formula, symmetry, system, method, remark, result
Ga2AlP3, P6_3mc, -, PBEsol+D3(BJ), -, enthalpy of formation -0.41 eV/atom
TaWO5, Amm2, -, vdW-DF, -, enthalpy of formation -2.61 eV/atom
In2GaAlN4, Pm, -, PET-OMat-S (machine-learned potential), without LO-TO splitting, highest phonon wavenumber at q = 0 (without LO–TO splitting) 677 cm-1
CuHfN2, P3m1, -3% uniaxial strain along [0001], DFT-PBE, -, cell volume per atom 11.7 Å^3/atom